First-principles data

Li2 Pb1 Si1 in P6_3/mmc, lattice fixed to that of Mg2PbSi
functional: GGA-PBEsol
remark: doubtful
density of electronic states g(E) within roughly 0.2 eV on either side of the Fermi level: 0.374 states/eV per atom

TaAs (tantalum arsenide) in Fm-3m
functional: GGA-PBE
density of electronic states g(E) within roughly 0.2 eV on either side of the Fermi level: 0.828 states/eV per atom
Voigt–Reuss–Hill shear modulus: 43.87 GPa
Hill-averaged Young's modulus: 120.4 GPa
energy difference ΔE with respect to the I41md phase: 567.8 meV atom⁻¹
ν (Hill average): 0.372

Ni1 Pd2 Pt1 Si4 in Pm, under biaxial strain of +1% in the (010) plane
functional: BLYP
density of electronic states g(E) within roughly 0.2 eV on either side of the Fermi level: 0.275 states/eV per atom

B2 MgAg in Pm-3m, under 12 GPa
functional: GGA-PBEsol
density of electronic states g(E) within roughly 0.2 eV on either side of the Fermi level: 0.257 states/eV per atom
avg. Fermi velocity v_F: 13.01 10⁵ m/s
Drude plasma energy ħω_p averaged over directions: 8.874 eV
orientation-averaged ρλ product: 8.547 10⁻¹⁶ Ω m²

Pb2FeNbO6 in P4/mmm
functional: r²SCAN
density of electronic states g(E) within roughly 0.2 eV on either side of the Fermi level: 0.117 states/eV per atom
spin polarization around the Fermi energy: -61.93 %
largest on-site spin moment: 4.073 μB
observed: PbFe0.5Nb0.5O3 (alloy, rhombohedral perovskite, R3): ordered moment 0.8 μB (polycrystal, for Fe, 77 K, neutron diffraction)

Cu1 Hg1 O4 Pb2 in P4/mmm
functional: r²SCAN
density of electronic states g(E) within roughly 0.2 eV on either side of the Fermi level: 0.101 states/eV per atom

F3 Mo1 N3 W1 in Cm
functional: MS2
density of electronic states g(E) within roughly 0.2 eV on either side of the Fermi level: 0.378 states/eV per atom

SnSi4 in C2/m, on the lattice of GeSi4
functional: RPBE
density of electronic states g(E) within roughly 0.2 eV on either side of the Fermi level: 0.069 states/eV per atom